[r²SCAN] MnVO3 [Cc]: ΔEf = -2.4 eV per atom
[HSE] Mn2FeMoO6 [R3]: theoretical lowest direct bandgap = 1.08 eV
[r²SCAN+rVV10] monoclinic Mg3SbAs [C2/m]: V/N = 27 Å³/atom
[HSE] Cs2GaSbBr6 [R-3]: theoretical Eg = 0.6 eV
[r²SCAN+rVV10] KCaBi [P63/mmc]: V/N = 33 Å³/atom
[r²SCAN] monoclinic Cd(CN)2 [C2/m]: total magnetic moment per atom = 0.0 Bohr magnetons per atom
[HSE] tetragonal LiRaSeF [P4/nmm]: theoretical lowest direct bandgap = 4.21 eV
[HSE] orthorhombic bismuth oxide Bi2O3 [Cmc21]: theoretical Eg = 3.3 eV [lab value: Bi2O3 (α): band gap 2.85 eV (indirect)]
[r²SCAN] orthorhombic scandium cobalt silicide ScCoSi2 [Cmcm]: ΔEf = -0.7 eV per atom
[GGA-PBE] hexagonal intermetallic LaCdTl [P63mc]: V/N = 29 Å³/atom
[r²SCAN] hexagonal ordered Hf0.5Zr0.5N [P63/mmc]: crystal density = 10.40 g/cm^3, E_hull (compound itself excluded from the hull) = -54 meV per atom, cohesive energy Ec = 7.38 eV per atom, density of states at the Fermi level = 0.06 per eV per atom
[r²SCAN+rVV10] monoclinic tantalum bromide TaBr4 [C2/m]: ΔEf = -1.0 eV per atom [lab value: TaBr4 (phase not stated): formation enthalpy -520 kJ/mol]